1. α-quartz SiO2 (space group P3221), Al on Si's site next to Mg on Si's site, in its lowest form at each charge: r²SCAN (remark: the pair may not be bound; not checked against measurements) relaxation volume of the defect with charge -2, electron chemical potential at the VBM 22.8 Å³, relaxation volume ΔV_rel of the -2 charge state, Fermi energy at the conduction band edge -7.1 Å³
2. alpha-aluminum(III) oxide (space group R-3c, #167), defect pair of Ca incorporated on the Al sublattice and Mg incorporated on the Al sublattice, in its lowest form at each charge: r²SCAN (remark: not checked against measurements) relaxation volume in charge state 0 18.0 Å³, rate of change of formation energy with (001) in-plane biaxial tensile strain at charge 0 -479 meV/%, dE_f/dε for uniaxial stress ∥ [100] (ε > 0 in tension, q = 0, min. over orientations) -228 meV/%, dE_f/dε for uniaxial stress ∥ [100] (ε > 0 in tension, q = 0, max. over orientations) -122 meV/%
3. cubic yttrium sesquioxide, defect pair of Ge incorporated on the Y sublattice and an O vacancy, in its lowest form at each charge: HSE (remark: an unsure charge correction; energies and stresses disagree on it; not checked against measurements) relaxation volume of the defect with charge +3, electron chemical potential at the VBM -6.4 Å³, relaxation volume ΔV_rel of the +3 charge state, Fermi energy at the conduction band edge 7.5 Å³
4. bixbyite diindium trioxide, defect pair of Ga incorporated on the In sublattice and Si incorporated on the In sublattice, in its lowest form at each charge: r²SCAN (remark: not checked against measurements) relaxation volume of the defect with charge +1, electron chemical potential at the VBM -17.2 Å³, relaxation volume ΔV_rel of the +1 charge state, Fermi energy at the conduction band edge -11.8 Å³, minimum dE_f/dε over defect orientations for biaxial tensile strain in the (001) plane, q = +1, EF at the VBM 107 meV/%, maximum dE_f/dε over defect orientations for biaxial tensile strain in the (001) plane, q = +1, EF at the VBM 230 meV/%, strain derivative of the defect formation energy for uniaxial stress along [110] (tensile strain positive), charge state +1, EF at the VBM, minimum over defect orientations -32 meV/%, max ∂E_form/∂ε for [110] uniaxial stress, tension positive, maximum taken over orientations, charge state q = +1, εF = VBM 105 meV/%
5. wurtzite aluminium nitride (space group P6_3mc, #186), defect pair of Hf incorporated on the Al sublattice and Y incorporated on the Al sublattice, in its lowest form at each charge: r²SCAN (remark: not checked against measurements) relaxation volume in charge state 0 22.3 Å³, rate of change of formation energy with (001) in-plane biaxial tensile strain at charge 0 -482 meV/%, dE_f/dε for uniaxial stress ∥ [100] (ε > 0 in tension, q = 0, min. over orientations) -183 meV/%, dE_f/dε for uniaxial stress ∥ [100] (ε > 0 in tension, q = 0, max. over orientations) -160 meV/%
6. monoclinic ZrO2 (space group P21/c), La on Zr's site next to Ta on Zr's site, in its lowest form at each charge: DD-r2SCAN (remark: not checked against measurements) relaxation volume of the defect with charge -1, electron chemical potential at the VBM 11.3 Å³, relaxation volume ΔV_rel of the -1 charge state, Fermi energy at the conduction band edge 11.0 Å³
7. hexagonal lanthanum sesquioxide, S interstitial defect, in the lowest form on its migration path: GGA-PBEsol (remark: a rival form or path lies close; not checked against measurements) relaxation volume of the defect with charge +2, electron chemical potential at the VBM 18.2 Å³, relaxation volume ΔV_rel of the +2 charge state, Fermi energy at the conduction band edge 18.9 Å³
8. wurtzite beryllium monoxide, defect pair of F incorporated on the O sublattice and F incorporated on the O sublattice, in its lowest form at each charge: DD-r2SCAN (remark: the pair may not be bound; not checked against measurements) relaxation volume of the defect with charge +2, electron chemical potential at the VBM 4.9 Å³, relaxation volume ΔV_rel of the +2 charge state, Fermi energy at the conduction band edge 21.2 Å³, dΔE_f/dε for (001) in-plane biaxial strain (positive in tension), q = +2, εF = 0 at the VBM -8 meV/%, strain derivative of the defect formation energy for uniaxial stress along [100] (tensile strain positive), charge state +2, EF at the VBM, minimum over defect orientations -4 meV/%, max ∂E_form/∂ε for [100] uniaxial stress, tension positive, maximum taken over orientations, charge state q = +2, εF = VBM 0 meV/%
9. 4H-SiC (space group P63mc), B on C's site next to Si on C's site, in its lowest form at each charge: DD-r2SCAN (remark: not checked against measurements) relaxation volume of the defect with charge +1, electron chemical potential at the VBM 17.2 Å³, relaxation volume ΔV_rel of the +1 charge state, Fermi energy at the conduction band edge 17.7 Å³, dΔE_f/dε for (001) in-plane biaxial strain (positive in tension), q = +1, εF = 0 at the VBM -354 meV/%, strain derivative of the defect formation energy for uniaxial stress along [100] (tensile strain positive), charge state +1, EF at the VBM, minimum over defect orientations -245 meV/%, max ∂E_form/∂ε for [100] uniaxial stress, tension positive, maximum taken over orientations, charge state q = +1, εF = VBM 62 meV/%
10. cubic nickel (Ni) (space group Fm-3m, #225), Ga-vacancy complex, in the lowest form on its migration path: RPBE (remark: this method missed its lab check) relaxation volume -1.5 Å³
11. o-hafnium(IV) oxide (space group Pca2_1, #29), defect pair of Y incorporated on the Hf sublattice and Y incorporated on the Hf sublattice, in its lowest form at each charge: HSE (remark: the pair may not be bound; not checked against measurements) relaxation volume of the defect with charge -2, electron chemical potential at the VBM 15.0 Å³, relaxation volume ΔV_rel of the -2 charge state, Fermi energy at the conduction band edge 12.2 Å³, dΔE_f/dε for (001) in-plane biaxial strain (positive in tension), q = -2, εF = 0 at the VBM -271 meV/%, dE_f/dε (uniaxial stress ∥ [100], tensile ε > 0, q = -2, EF = E_VBM) -34 meV/%
12. beta-gallium sesquioxide, defect pair of Ca incorporated on the Ga sublattice and F incorporated on the O sublattice, in its lowest form at each charge: HSEsol (remark: not checked against measurements) relaxation volume in charge state 0 12.3 Å³, rate of change of formation energy with (001) in-plane biaxial tensile strain at charge 0 -227 meV/%, dE_f/dε (uniaxial stress ∥ [100], tensile ε > 0, q = 0) -52 meV/%